DFT results

When K2Se (111) [Fm-3m] deposited on BaS (100) [Fm-3m] is calculated with r²SCAN+rVV10, the work of separation is 0.359 J/m2, the shortest film–substrate distance is 3.06 angstrom and the interfacial dipole energy is -1.05 eV.